First-principles data

Within HSE06+D3(BJ)//r2SCAN+rVV10, a 6-atom W cluster on bare hexagonal La2O3(0001) (minimum-energy configuration found, non-reacted with the surface) (remark: the same calculation in r2SCAN+rVV10 missed its lab check; rests on an intact structure that is metastable against reacting with the surface) is found to have a binding energy per atom relative to isolated adatoms (positive = bound) of 3.03 eV, an Eb/n relative to isolated gas-phase atoms (positive = bound) of 5.24 eV and an energy required to break up into separate 4- and 2-atom clusters on the surface of 4.68 eV.
Ta_3/θ-TaN(0001) with 1 ML NH occupying the next N sites (most stable isomer identified, with any surface reaction) was studied in r2SCAN+rVV10 (remark: this method missed its lab check; it reacts with the surface, and a lower structure may well be missing; the program warned about an electronic state; the slab's magnetism may be an artefact; an idealized termination), where its binding energy per atom relative to isolated adatoms (positive = bound) equals 0.24 eV and its energy per atom relative to the bulk metal equals -0.67 eV.
a 4-atom Nb cluster on bare MgO(100) (lowest form found, unreacted with the surface) was studied in rev-vdW-DF2 (remark: the same calculation in r2SCAN+rVV10 missed its lab check), where its binding energy per atom relative to isolated adatoms (positive = bound) equals 3.05 eV, its binding energy of one atom to the rest of the adsorbed cluster, relative to an isolated adatom (positive if bound) equals 4.87 eV, its energy per atom relative to the bulk metal equals 2.64 eV and its energy required to break up into separate 2- and 2-atom clusters on the surface equals 3.51 eV.
a 3-atom Pt cluster on hydroxylated monoclinic HfO2(-111), with 2.3 terminal OH and 2.3 bridging OH per nm² (lowest form found, unreacted with the surface) was studied in DFT (PBEsol) (remark: the same calculation in r2SCAN+rVV10 missed its lab check), where its binding energy per atom relative to isolated adatoms (positive = bound) equals 0.13 eV and its energy per atom relative to the bulk metal equals 2.13 eV.
Within DFT (PBEsol), a 3-atom Zn cluster on bare wurtzite ZnO(10-10) (lowest form found, unreacted with the surface) (remark: the same calculation in r2SCAN+rVV10 missed its lab check; the flat form isn't level) is found to have a binding energy per atom relative to isolated adatoms (positive = bound) of -0.02 eV, a binding energy of one atom to the rest of the adsorbed cluster, relative to an isolated adatom (positive if bound) of 0.05 eV, an energy per atom relative to the bulk metal of 0.69 eV and an Eb/n relative to isolated gas-phase atoms (positive = bound) of 0.89 eV.
In5 cluster on Ir(111) (minimum-energy configuration found, non-reacted with the surface) was studied in RPBE (remark: the same calculation in r2SCAN+rVV10 missed its lab check), where its binding energy per atom relative to isolated adatoms (positive = bound) equals -0.02 eV, its Eb/n relative to isolated gas-phase atoms (positive = bound) equals 2.80 eV and its energy required to break up into separate 3- and 2-atom clusters on the surface equals -0.06 eV.
In_3/C54-TiSi2(001) (bare) (minimum-energy configuration found, non-reacted with the surface) was studied in r2SCAN+rVV10 (remark: this method missed its lab check; rests on an intact structure that is metastable against reacting with the surface; the thin slab distorts; the surface is metastable, as it has a lower form), where its binding energy per atom relative to isolated adatoms (positive = bound) equals 0.20 eV, its binding energy of one atom to the rest of the adsorbed cluster, relative to an isolated adatom (positive if bound) equals 0.10 eV and its Eb/n relative to isolated gas-phase atoms (positive = bound) equals 2.76 eV.
a 5-atom Re cluster on monolayer MoS2 (lowest form found, unreacted with the surface) was studied in DFT (PBEsol) (remark: the same calculation in r2SCAN+rVV10 missed its lab check; the intact adatom is only metastable; the program warned about an electronic state), where its binding energy per atom relative to isolated adatoms (positive = bound) equals 3.02 eV.